Task: estimate the r²SCAN result for Mo3CoB3 (Cmcm, no. 63) (r2SCAN-relaxed structure, a < b < c).
Answer: ballistic conductance per unit area across the (001) plane 0.528 ×10¹⁵ S/m², ballistic conductance per unit area across the (100) plane 0.503 ×10¹⁵ S/m², ballistic conductance per unit area across the (010) plane 0.376 ×10¹⁵ S/m², ballistic conductance per unit area across the (110) plane 0.495 ×10¹⁵ S/m², ballistic conductance per unit area across the (101) plane 0.507 ×10¹⁵ S/m² and ballistic conductance per unit area across the (011) plane 0.456 ×10¹⁵ S/m²

Q: What does LAK give for Sc3RuC4 (Immm, no. 71) (r2SCAN-relaxed structure, a < b < c) (remark: the lattice has imaginary phonons at 295 K in one or more functionals)?
A: The ballistic conductance per unit area across the (001) plane is 0.145 ×10¹⁵ S/m², the ballistic conductance per unit area across the (100) plane is 0.377 ×10¹⁵ S/m², the ballistic conductance per unit area across the (010) plane is 0.463 ×10¹⁵ S/m², the ballistic conductance per unit area across the (110) plane is 0.375 ×10¹⁵ S/m², the ballistic conductance per unit area across the (101) plane is 0.368 ×10¹⁵ S/m² and the ballistic conductance per unit area across the (011) plane is 0.441 ×10¹⁵ S/m².